First-principles data

Crystal; Theory; Remark; Result
gas-phase reaction LaCp2(vinyl) → LaCp2 + vinyl; a collision-limit estimate on r2SCAN-D4//PBE0-D3(BJ); not checked against measurements; "upper bound on log10(k∞/s⁻¹) at 200 °C -15.3; upper bound on log10(k∞/s⁻¹) at 300 °C -9.5; upper bound on log10(k∞/s⁻¹) at 400 °C -5.4"
loss of one H atom from adsorbed CH2CCH2 to the Cu(111) surface, leaving CH2CCH* and H*; harmonic transition-state theory on RPBE//rev-vdW-DF2; the reactant is unbound in this method, so this means little; "lg(k_fwd/s⁻¹) at 200 °C 2.5; lg(k_fwd/s⁻¹) at 300 °C 4.4; lg(k_fwd/s⁻¹) at 400 °C 5.7"